Calculated properties

Crystal	Case	Theory	Remark	Result
a free-standing (110) film of 10 cation layers cut from rock salt (Fm-3m) AlN	2×2 cell, with 2 H2O taken up on each face per 46 Å² cell	r2SCAN+rVV10	not checked against measurements; sensitive to the arrangement of H	magnitude of the difference between its faces' vacuum levels 0.01 eV; change in ionisation energy from the bare film (from the bulk band edge, mean of both faces) -1.61 eV
free-standing Hf0.5Zr0.5O2 slab (parent phase: antipolar orthorhombic Pbca, orientation: (100), cation layers: 6)	indexed on a 10.0 × 5.2 × 5.1 Å cell, Hf and Zr in alternate planes, with 1 NH3 taken up on each face per 27 Å² cell	LDA on r2SCAN+rVV10 geometries	not checked against measurements; sensitive to the arrangement of H	magnitude of the difference between its faces' vacuum levels 0.01 eV
a free-standing (001) film of 10 cation layers cut from rutile (P42/mnm) GeO2	2×2 cell, with 4 HF taken up on each face per 78 Å² cell	r2SCAN on r2SCAN+rVV10 geometries	not checked against measurements; sensitive to the arrangement of H	magnitude of the difference between its faces' vacuum levels 0.00 eV
substrate-free HfO2 film 5 cation layers thick, cut parallel to the (111) plane of the cubic Fm-3m crystal	with 2 H2O taken up on each face per 44 Å² cell	PBEsol on r2SCAN+rVV10 geometries	not checked against measurements; the film left that phase as it relaxed, and what it became depends on the search; sensitive to the arrangement of H	magnitude of the difference between its faces' vacuum levels 0.82 eV
a free-standing (100) film of 6 cation layers cut from cubic (Fm-3m) ZrO2	with 1 H2O taken up on each face per 26 Å² cell	r2SCAN on r2SCAN+rVV10 geometries	not checked against measurements; the film left that phase as it relaxed, and what it became depends on the search; sensitive to the arrangement of H	magnitude of the difference between its faces' vacuum levels 0.00 eV
free-standing α-Ga2O3(10-10) thin film (corundum, R-3c, 10 cation layers)	indexed on a 5.0 × 5.0 × 13.4 Å cell, with 7 H2O taken up on each face per 67 Å² cell	r2SCAN+rVV10	not checked against measurements; some molecules are loosely bound and turn easily; sensitive to the arrangement of H	magnitude of the difference between its faces' vacuum levels 0.79 eV
freestanding (100)-oriented cubic fluorite CeO2 (Fm-3m) film 6 cation layers thick	with 1 HCl taken up on each face per 29 Å² cell	PBEsol on r2SCAN+rVV10 geometries	not checked against measurements; sensitive to the arrangement of H	magnitude of the difference between its faces' vacuum levels 0.00 eV